DFT results

* Ga4GeSb2Te (I-42m), (102) surface: r²SCAN+rVV10 semilocal electron affinity 4.17 eV, semilocal ionisation energy 4.72 eV
* eta-AuSn4 (Ccce, #68): r²SCAN energy of the cheapest swap of two unlike atoms 0.82 eV
* trigonal Cu18O36Sc17Ti (P-3m1, #164): r²SCANh density 4.62 g/cm³, energy above competing phases 18 meV/atom
* (001)-oriented monoclinic AsSe2 surface (C2, #5): r²SCAN+rVV10 surface energy 0.17 J/m2